Task: estimate the PBEsol ΔSCF on r2SCAN+rVV10 geometries result for an N atom (bonded to C and Mo, and to Ru of the surface) of intact adsorbed Mo(NtBu)2(NMe2)2 on bare Ru(0001) (coverage 0.63 per nm²) (remark: its lab check passed, but had no case like this; partly dissociated, with a bond stretched by over 18%).
Answer: core-level N 1s binding energy (from the Fermi level, calibrated to one measured line) 397.30 eV